First-principles data

formula & symmetry & case & theory & outward relaxation of surface Hf atoms relative to the slab center [Å] \\
\hline
HfCo$_6$Ge$_6$ & P6/mmm & (10$\bar{1}$1)-oriented surface, top layer a half layer of Hf, then Ge & r2SCAN & -0.36 \\